* 4H-silicon carbide (P63mc, hexagonal), Pt on the Si site, 4H polytype, charge 0, spin 1, on the hexagonal site of Si, about Cs symmetry, nucleus: C with 4 Si at 1.88 to 1.89 Å, 4.76 Å from the atom with the most spin, mean of 4 alike: r²SCAN on HSE06 geometries (remark: the ground state is unsure; in a test radical the isotropic part was over 25% off the all-electron value) isotropic ¹³C hyperfine coupling constant 8.03 MHz, dipolar part of the ¹³C hyperfine interaction, (A∥ − A_iso)/2 1.19 MHz
* C (Fd-3m), S on C's site, charge +1, spin 1/2, about C3v symmetry, nucleus: C with 3 C at 1.52 to 1.53 Å and 1 S at 1.82 Å, 1.82 Å from the atom with the most spin: DD-PBE0 on HSE06 geometries isotropic ¹³C hyperfine coupling constant 183 MHz, dipolar part of the ¹³C hyperfine interaction, (A∥ − A_iso)/2 16.3 MHz, local spin population from Voronoi analysis 0.141 electrons